ωB97M-V/SMD//B3LYP-D4 gives the 2nd TS of Zr-O scission in ZrO2 wet etching (etchant HF, water solvent, cluster model Zr(OH)3-OZr(OH)3) (no further explicit waters, etchant at 1 mol/L, a path on which the metal first binds the new group; at this point: H transfer) a Zr-O Wiberg bond order (bond to the leaving group) of 0.47, an intrinsic atomic orbital charge on the central Zr of 1.86 e and an intrinsic atomic orbital charge on the leaving O of -0.85 e. ωB97M-V/SMD//B3LYP-D4 predicts that the second transition state in the aqueous cleavage of the Zr-O bond of Zr(OH)3-OZr(OH)3 (a cluster model of ZrO2) by H3PO4 (6 further explicit waters, etchant at 1 mol/L, a path on which the metal first binds the new group; at this point: Zr-O breaks) has a Zr-O Wiberg bond order (bond to the leaving group) of 0.05, an intrinsic atomic orbital charge on the central Zr of 1.80 e and an intrinsic atomic orbital charge on the leaving O of -0.80 e.